orthorhombic CdMgSSe (Pna21) was studied in r²SCAN, where its volume equals 25.7 Å³ per atom.